According to r2SCAN+rVV10, intermetallic HoOs2Pb2 (space group No. 139) (constrained to the HoOs2Sn2 lattice) has a magnetization M of 0.72 Bohr magnetons per atom.

According to DFT (LDA), VTi2S4Se2 (space group No. 156) has a magnetization M of 0.08 Bohr magnetons per atom.

At the DFT-PBEsol level, intermetallic Fe2Pt3Pd3 (space group No. 99) (biaxial ε∥ = +1.6%, (001) plane) shows a magnetization M of 1.05 Bohr magnetons per atom.

According to DFT-PBE, Ni has a magnetization M of 0.63 Bohr magnetons per atom. In the lab, it shows a saturation moment per atom of 0.6 μB (bulk).

According to DFT-HSE06, NiMnCl2I2 (space group No. 8) (uniaxial strain ε = +2.4% along [001]) has a magnetization M of 1.17 Bohr magnetons per atom.

At the DFT-r2SCAN level, molybdenum vanadium sulfide (MoVS4) (space group No. 187) (P = 2 GPa) shows a magnetization M of 0.16 Bohr magnetons per atom.

At the DFT-r2SCAN level, Fe4O3F5 (space group Amm2) shows a magnetization M of 0.07 Bohr magnetons per atom.

At the r2SCANh level, MgMnTe2 (space group P-4m2) shows a magnetization M of 0.00 Bohr magnetons per atom.